WTaSe2Te2 [P3m1], Sb substituting for Se (next to 3 W), 1 in 8 | rev-vdW-DF2 | ΔE_sub: 1.7 eV
Cu₃SbSe₄ [I4̄2m, No. 121], sulfur substituting for selenium (S_Se), site fraction 1/16 | PBE+D3(BJ) (remark: doubtful: it includes the strain energy of another functional's geometry) | ΔE_sub: -0.3 eV
In₂CTe [R3m, No. 160], antimony substituting for tellurium (Sb_Te), site fraction 1/7 | PBE+D4 (remark: doubtful: it includes the strain energy of another functional's geometry) | ΔE_sub: 0.9 eV
W₂SSe₃ [P3m1, No. 156], arsenic substituting for sulfur (As_S), site fraction 1/4 | PET-MAD-S 1.6+D3(BJ) (machine-learned potential) | ΔE_sub: 1.6 eV
CaHgGeSb₂ [P6̄m2, No. 187], sodium substituting for calcium (Na_Ca), site fraction 1/6 | PBEsol | ΔE_sub: 1.2 eV
cadmium zinc selenide CdZnSe₂ [R3m, No. 160], copper substituting for zinc (Cu_Zn), site fraction 1/7 | PBE | ΔE_sub: 1.6 eV
SnGe₄C [P3m1, No. 156], antimony substituting for tin (Sb_Sn), site fraction 1/4 | PET-OMAD-S (machine-learned potential) | ΔE_sub: 0.2 eV
SnPtS₂Se₂ [P3m1, No. 156], phosphorus substituting for sulfur (P_S) (next to 3 Pt), site fraction 1/8 | PBE+D3(BJ) | ΔE_sub: 0.7 eV
GaAlB₄N₆ [Cm, No. 8], tin substituting for aluminum (Sn_Al), site fraction 1/6 | r²SCAN | ΔE_sub: 8.5 eV
Al₂NP [P3m1, No. 156], carbon substituting for nitrogen (C_N), site fraction 1/9 | MACE-MPA-0 (machine-learned potential) | ΔE_sub: 2.3 eV
indium telluride InTe [P6₃/mmc, No. 194], cadmium substituting for indium (Cd_In), site fraction 1/16 | LDA (remark: doubtful: it includes the strain energy of another functional's geometry) | ΔE_sub: 0.4 eV
NiZnAl4 [I422], Mn substituting for Ni, 1 in 4 | PBEsol | ΔE_sub: 1.0 eV
tungsten tantalum telluride WTaTe₄ [P6̄m2, No. 187], iron substituting for tungsten (Fe_W), site fraction 1/4 | rev-vdW-DF2 | ΔE_sub: 0.7 eV
niobium tungsten molybdenum selenide NbW₂MoSe₈ [P3m1, No. 156], antimony substituting for tungsten (Sb_W) (site 2 of 2), site fraction 1/8 | PBE+D3(BJ) | ΔE_sub: 4.3 eV
NaZnSb [P4/nmm], Au substituting for Zn, 1 in 8 | r²SCAN | ΔE_sub: 0.1 eV
GeSi₅ [P1̄, No. 2], carbon substituting for germanium (C_Ge), site fraction 1/4 | PET-OMat-S (machine-learned potential) | ΔE_sub: 1.6 eV